Simulation summary

| Compound | Space group | Method | Incompressibility [GPa] |
|---|---|---|---|
| CoGe15Te8Se8 | P1 | r²SCAN | 28 |
| Nb5Ta3Na3K5O24 | P1 | r²SCAN | 152 |